First-principles data

aqueous [Cu(HO2)(H2O2)(O2)(H2O)], square planar, triplet, ligand bound by 2 O and 1 OH, protonated at O ×2 and coordinated O; ligand, in any protonation state: peroxide by ωB97M-V/SMD//B3LYP-D4 with no outer waters (remark: a ligand is largely a radical, so the oxidation state is only formal) => Wiberg bond index (WBI) for Cu–O(ligand) 0.31, Wiberg bond order from Cu to the ligand's OH 0.13, Cu–OH₂ bond order (Wiberg) 0.16